First-principles data

Q: What does vdW-DF-C09 give for the hafnium niobium nitride HfNb5N6 (space group No. 187) (remark: doubtful: it includes the strain energy of another functional's geometry)?
A: The formation energy is -1.70 eV per atom.

Q: What does PBEsol give for the hafnium titanium carbide Hf4TiC5 (space group No. 12)?
A: The formation energy is -0.95 eV per atom.

Task: estimate the PET-OMAD-S (machine-learned potential) result for intermetallic NbAl12 (space group No. 204).
Answer: formation energy -0.09 eV per atom

Q: What does PBEsol give for the titanium iridium silicide Ti3IrSi4 (space group No. 6)?
A: The formation energy is -0.71 eV per atom.

Q: What does PBE give for Pb3Se2Te (space group No. 139) (remark: doubtful: it includes the strain energy of another functional's geometry)?
A: The formation energy is -0.48 eV per atom.

Task: estimate the r2SCAN result for alpha-Si3N4 (remark: doubtful: it includes the strain energy of another functional's geometry).
Answer: formation energy -1.33 eV per atom
In the lab, Si3N4 (P31c) shows a formation enthalpy of -850.9 kJ/mol (α).

Q: What does SevenNet-0 (machine-learned potential) give for hexagonal Laves phase CaMg2?
A: The formation energy is -0.11 eV per atom.
Experimentally, it has a formation enthalpy of -40.2 kJ/mol (Laves phase, 298 K, Sn solution calorimetry).

Q: What does vdW-DF give for the lanthanum yttrium niobium oxide LaYNb2O8 (space group No. 5) (remark: doubtful: it includes the strain energy of another functional's geometry)?
A: The formation energy is -3.34 eV per atom.

Q: What does LAK give for Sn4SSe2Te (space group No. 47)?
A: The formation energy is -0.26 eV per atom.

Task: estimate the PET-OMat-S (machine-learned potential) result for SiC (space group No. 45).
Answer: formation energy 0.42 eV per atom
Experimentally, SiC (phase not stated) has a formation enthalpy of -67 kJ/mol (298 K).

Task: estimate the PBEsol result for the potassium sodium gallium telluride KNaGa2Te4 (space group No. 97).
Answer: formation energy -0.61 eV per atom

Task: estimate the r2SCAN result for RuRhCoAl3 (space group Amm2).
Answer: formation energy -0.83 eV per atom

Task: estimate the PBE result for intermetallic Fe4Mn3Pt (space group No. 123).
Answer: formation energy 0.08 eV per atom

Task: estimate the PBE result for Cd2Zn2SnGe3O12 (space group R3).
Answer: formation energy -1.36 eV per atom

Task: estimate the PBEsol result for InGa2AlO6 (space group Cm).
Answer: formation energy -2.14 eV per atom

Task: estimate the MACE-MPA-0 (machine-learned potential) result for the tantalum selenide Ta3Se4 (space group No. 12).
Answer: formation energy -0.65 eV per atom